Computed values

[LAK on r2SCAN geometries] amorphous In-Ga oxide (In:Ga = 1:1), In atom (bonded to 6 O; 3.89 Å from the defect) at an O vacancy (charge 0; the missing O was bonded to 1 In and 3 Ga; nearest metals In at 1.5 Å, Ga at 1.6 Å, Ga at 2.7 Å, Ga at 2.7 Å and Ga at 3.1 Å) (remark: such values missed their lab check, which had only other elements; a learned potential made the glass; includes a lasting rearrangement of the glass): quadrupole coupling C_Q of ¹¹⁵In = -181 MHz
[HSE06] rutile tin(IV) oxide in P4_2/mnm, #136, O monovacancy, most stable configuration of each charge state (remark: not checked against measurements): relaxation volume (charge +1, Fermi level at the valence band top) = 1.8 Å³, relaxation volume (charge +1, Fermi level at the conduction band bottom) = 10.6 Å³
[ωB97M-V//ωB97X-D3(BJ)] gaseous RuF3(OH), name: trifluoro(hydroxo)ruthenium (remark: not checked against measurements; a ground state's spin is unsure): adiabatic ionization energy = 10.54 eV, vertical electron affinity = 3.79 eV, adiabatic electron affinity = 4.14 eV
[ωB97M-V//ωB97X-D3(BJ)] dissociation of gaseous HC3N into NCC and CH, parent molecule: cyanoacetylene (remark: not checked against measurements): bond dissociation energy at 0 K = 9.14 eV
[HSE06] 2H-molybdenum(IV) selenide in P6_3/mmc, #194, substitutional C on the Se site: transition level above valence band (0/-1) = 0.82 eV, transition level below conduction band (0/-1) = 0.59 eV
[r2SCAN+rVV10] α-cristobalite SiO2(101) with 4.9 single Si-OH groups per nm², reaction O-Hf(NEtMe)3* + glycol → O-Hf(NEtMe)2(OCH2CH2OH)* + HNEtMe (co-reactant's ligand exchange; following O-H* + Hf(NEtMe)4 → O-Hf(NEtMe)3* + HNEtMe; the grafted Hf is bonded to one O and one OH of the surface), surface supercell of 1.63 nm²: H-N distance at the transition state (a bond that the reaction forms) = 1.55 Å, Hf-O distance at the transition state (a bond that the reaction forms) = 2.30 Å, O-H distance at the transition state (a bond that the reaction breaks) = 1.06 Å, Hf-N distance at the transition state (a bond that the reaction breaks) = 2.29 Å, lower bound on the transition state's imaginary frequency = 159 cm-1
[PBE0-D3(BJ)/SMD//B3LYP-D4 with no outer waters and a literature proton hydration energy] aqueous half-reaction [CeF4(H2O)4] + e⁻ ⇌ [CeF4(H2O)2]⁻ + 2 H2O (remark: the same calculation in ωB97M-V/SMD missed its lab check; the method's mean absolute error on like measurements is 0.38 V): standard reduction potential vs SHE = 0.69 V
[LDA on r2SCAN+rVV10 geometries] ferroelectric o-phase (Pca21) Hf0.5Zr0.5O2 (001) layer between two grounded W (110) contacts, thickness 8 cation layers, ordered alloy, in-plane biaxial strain +1%, bcc-W strained to the film's lattice, single domain, abrupt interfaces, cubic fluorite as the polarization reference (remark: the same calculation in r2SCAN+rVV10 missed its lab check; includes any change in the interface's bonding): change in the electron barrier on polarization switching (pointing away from the electrode minus toward it) = -0.26 eV
[r2SCAN+rVV10] N2 adsorbed on a free monolayer of h-BN, coverage 0.74 per nm², intact: shortest nonbonded distance from adsorbate N to surface B = 3.32 Å, largest change in N-N bond length on adsorption = 0.001 Å
[LDA] anatase TiO2 supercell of 8 formula units with 1 La and 1 Sb substituting for Ti, most stable of the configurations tested, unstressed, P1 space group, axes in the ideal anatase setting with a ≤ b (remark: not checked against measurements; the cell is polar, so this may be a frozen ferroelectric's response; includes local shifts around the defects): ionic polarization from formal charges = 11.5 μC/cm²
[PBE0-D3(BJ)] gas-phase reaction MoCl5(CO) → MoCl5 + CO: Mo-C distance to the leaving ligand in the reactant = 2.254 Å, total Wiberg-Mayer bond order to the leaving ligand = 0.41, relaxed force constant of the bond that breaks = 89 N/m, Bader charge on the leaving ligand in the reactant = 0.04 e, electronic dissociation energy to unrelaxed fragments = 65 kJ/mol
[RPBE//r2SCAN+rVV10] clean GaN(000-1) with a 2×2 Ga-adatom reconstruction, reaction SiH4(g) → SiH3* + H* (dissociative adsorption; SiH3 goes to the Ga adatom and H to the N rest atom) at an adatom and the nearest rest atom (bare Ga and bare N), surface supercell of 1.05 nm² (remark: r2SCAN+rVV10 missed its lab check on barriers; a lower path may exist): activation barrier (from the adsorbed state) = 0.23 eV, transition-state energy (relative to the separated reactants) = 0.28 eV, reverse barrier = 2.89 eV, overall barrier (largest rise from any state to a later one) = 0.28 eV